| Formula | Symmetry | Method | Result |
|---|---|---|---|
| LiTlThCl6 | P-31c | r2SCAN+rVV10 | magnitude of the Cl quadrupole coupling constant 5.14 MHz; highest Cl NQR frequency 2.91 MHz |
| trigonal NbNiP8 | P-31c | DFT-r2SCAN | magnitude of the Ni quadrupole coupling constant 0.927 MHz; highest Ni NQR frequency 0.463 MHz |